Calculated properties

compound, symmetry, case, method, Bader charge of K (in the lowest state) [e], magnetic moment of K (in the lowest state) [μB], relaxation volume (in the lowest state) [Å³], shortest K-Mo distance (in the lowest state) [Å]
molybdenum, "Im-3m, No. 229", "K diffusing by the vacancy mechanism, occupying the Mo lattice site, associated with a missing Mo atom", r²SCAN, 0.47, 0, 1.4, 2.73